Simulation summary

BaO6RuTe in P312 was studied in DFT-LDA, where its calculated bandgap equals 0.00 eV.